First-principles data

Calculations on anti-site disordering in cubic cobalt aluminide (No. 221) (long-range order parameter S = 0.00 (S = 1 fully ordered, S = 0 fully random), ferromagnetic starting moments) with r²SCAN on PBEsol geometries (remark: the lattice partly rebuilt itself on relaxing; a cell changed shape, which a film might not allow; this functional tends to overestimate metals' moments) yield an average local moment magnitude of 0.56 μB and a highest absolute value of the atom-resolved magnetic moments m_i of 1.80 μB.

With LDA on PBEsol geometries, we obtain for O atoms randomly occupying interstitial sites in cubic trinickel aluminide (No. 221) (concentration of 2.9 per 100 lattice sites, magnetic moments initialized parallel) (remark: any ferromagnetism of this host is weak, and may not be real) an average local moment magnitude of 0.05 μB and a highest absolute value of the atom-resolved magnetic moments m_i of 0.11 μB.